Calculated properties

[r²SCAN with HSE06 band edges] reidite (ZrSiO₄) (space group No. 88), Si antisite on the Zr site (Si_Zr): photoluminescence linewidth at 300 K for recombination of a valence-band hole with the defect in charge state -1 = 0.79 eV